Task: estimate the G0W0@r2SCAN (with r2SCAN's spin-orbit coupling added) result for tetragonal BaWO₄.
Answer: calculated least direct gap by G0W0 with spin-orbit coupling 7.32 eV and calculated excess of the least direct gap over the band gap by G0W0 with spin-orbit coupling 0.07 eV